Simulation summary

Calculations on the (0001) facet of magnesium vanadium boride (Mg2VB4) [R-3m] (sites: 1) with RPA, on RPBE's structures yield an adsorption energy ΔE_ads of Cl at the random-phase approximation (RPA) level of -1.99 eV, an adsorption energy of OH in the random phase approximation of -2.07 eV and an adsorption energy difference (Cl minus OH) in the random phase approximation of 0.08 eV. Calculations on the (112) surface of TiAl2Ge [I4/mmm] (sites: 1) with RPA, on RPBE's structures yield an adsorption energy ΔE_ads of Cl at the random-phase approximation (RPA) level of -1.20 eV, an adsorption energy of OH in the random phase approximation of -1.15 eV and an adsorption energy difference (Cl minus OH) in the random phase approximation of -0.05 eV.